DFT results

two-component LDA gives ZrHg₃ (space group Pm3̄m, no. 221) a positron lifetime in the perfect crystal of 148 ps.

two-component LDA gives Ta2RuPtSn2 (space group P-4m2) a positron lifetime in the perfect crystal of 173 ps.